compound  case  method  remark  base-10 logarithm of the high-pressure-limit probability of reaction per collision at 100 °C  base-10 logarithm of the high-pressure-limit probability of reaction per collision at 200 °C  base-10 logarithm of the high-pressure-limit probability of reaction per collision at 300 °C  base-10 logarithm of the high-pressure-limit probability of reaction per collision at 400 °C
gas-phase abstraction pathway from RhH(CO)4 + Br to Rh(CO)4 + HBr  -  transition-state theory with Eckart tunneling on ωB97M-V//ωB97X-D3(BJ)  not checked against measurements; in ωB97M-V at 300 °C it's limited by collisions, so only an upper bound; overstated, as the saddle lies below the reactants  0.0  -0.1  -0.2  -0.3
Pt(CH2CHCH2)2 + SiCl(CH3)3 → Pt(CH2CHCH2)Cl + Si(CH2CHCH2)(CH3)3 (gas-phase ligand exchange)  -  transition-state theory with Eckart tunneling on ωB97M-V//ωB97X-D3(BJ)  not checked against measurements; part of the path wasn't followed, so the barrier may be higher  -22.2  -18.8  -16.6  -15.0
gas-phase reaction Hf(N(CH3)2)3Cp + cyclo[CH2SiH2CH2SiH2] → Hf(CH2SiH2CH2SiH2(cyclo[CHCHCHCHCH]))(N(CH3)2)3  second reactant: a molecular model of a carbosilane ring of two Si; surface modeled: a low-k organosilicate  transition-state theory with Eckart tunneling on ωB97M-V//ωB97X-D3(BJ)  not checked against measurements; another of the model's groups binds in the highest saddle, which may lie too low  -34.3  -28.4  -24.5  -21.8
gas-phase reaction WH(O)2Cl + H2 → WH2(O)2 + HCl  -  transition-state theory with Eckart tunneling on ωB97M-V//ωB97X-D3(BJ)  this method missed its lab check on rates  -22.5  -18.5  -15.9  -14.1
gas-phase reaction of Si(CH3)3(N(CH3)2) with CH3SH giving Si(CH3)3(SCH3) and HN(CH3)2  -  transition-state theory with Eckart tunneling on ωB97M-V//ωB97X-D3(BJ)  this method missed its lab check on rates; part of the path wasn't followed, so the barrier may be higher  -18.2  -15.7  -14.1  -12.9
the gas-phase abstraction Al(CH3CH(CH3)O)(CH3)2 + H → Al(CH3CH(CH3)O)(CH2)(CH3) + H2  -  transition-state theory with Eckart tunneling on ωB97M-V//ωB97X-D3(BJ)  -  -6.7  -5.9  -5.3  -4.9
gas-phase reaction ZrCl3F + HF → ZrCl2F2 + HCl  -  transition-state theory with Eckart tunneling on ωB97M-V//ωB97X-D3(BJ)  this method missed its lab check on rates  -3.5  -3.6  -3.6  -3.6
the gas-phase silylation Nb(CH3)3Cl2 + Si2H6 → Nb(SiH3)(CH3)2Cl2 + SiH3CH3  -  transition-state theory with Eckart tunneling on ωB97M-V//ωB97X-D3(BJ)  not checked against measurements  -25.7  -21.7  -19.1  -17.3
gas-phase ligand exchange SiH2Br2 + SiH4 → 2 SiH3Br  -  transition-state theory with Eckart tunneling on ωB97M-V//ωB97X-D3(BJ)  not checked against measurements  -27.7  -22.6  -19.2  -16.8
gas-phase ligand exchange GeH4 + Al(N(CH3)2)3 → GeH3N(CH3)2 + AlH(N(CH3)2)2  -  transition-state theory with Eckart tunneling on ωB97M-V//ωB97X-D3(BJ)  not checked against measurements  -12.2  -10.5  -9.4  -8.7
gas-phase protolysis MoO2(acac)2 + HCl → MoO2(acac)Cl + Hacac  Hacac: acetylacetone (enol), acac: acetylacetonate  transition-state theory with Eckart tunneling on ωB97M-V//ωB97X-D3(BJ)  this method missed its lab check on rates  -9.3  -8.2  -7.5  -6.9
the gas-phase abstraction Nb(CH3O)5 + CH3 → Nb(CH3O)4(HCHO) + CH4  -  transition-state theory with Eckart tunneling on ωB97M-V//ωB97X-D3(BJ)  not checked against measurements  -9.5  -8.6  -8.0  -7.4
InF3 + SiH2Cl2 → InHF2 + SiHCl2F (gas-phase ligand exchange)  -  transition-state theory with Eckart tunneling on ωB97M-V//ωB97X-D3(BJ)  not checked against measurements; overstated, as the saddle lies below the reactants  -3.7  -4.0  -4.2  -4.3
gas-phase reaction Ga(CH3)2(NH2) + NH3 → Ga(CH3)(NH2)2 + CH4  -  transition-state theory with Eckart tunneling on ωB97M-V//ωB97X-D3(BJ)  this method missed its lab check on rates  -16.6  -14.1  -12.4  -11.1
gas-phase abstraction pathway from B(CH3)3 + Br to B(CH2)(CH3)2 + HBr  -  transition-state theory with Eckart tunneling on ωB97M-V//ωB97X-D3(BJ)  -  -7.7  -6.5  -5.7  -5.1
gas-phase abstraction Rh(EtCp)(cod) + H → Rh(cyclo[C(CH2CH2)CHCHCHCH])(cod) + H2  cod: 1,5-cyclooctadiene  transition-state theory with Eckart tunneling on ωB97M-V//ωB97X-D3(BJ)  not checked against measurements  -7.3  -6.4  -5.7  -5.2
gas-phase reaction BBr2Cl + HCl → BBrCl2 + HBr  -  transition-state theory with Eckart tunneling on ωB97M-V//ωB97X-D3(BJ)  this method missed its lab check on rates  -15.7  -13.2  -11.5  -10.3
SiH(CH3)3 + SiF2 → CH3Si(CH3)2SiHF2 (insertion, gas phase)  -  transition-state theory with Eckart tunneling on ωB97M-V//ωB97X-D3(BJ)  this method missed its lab check on rates; may be far slower at low pressure  -19.3  -16.2  -14.3  -12.8
the gas-phase oxidative addition NbCp(CO)3 + SiH2Cl2 → NbH(SiHCl2)Cp(CO)3  -  transition-state theory with Eckart tunneling on ωB97M-V//ωB97X-D3(BJ)  this method missed its lab check on rates; in ωB97M-V at 300 °C it's limited by collisions, so only an upper bound; overstated, as the saddle lies below the reactants; may be far slower at low pressure  0.0  0.0  0.0  0.0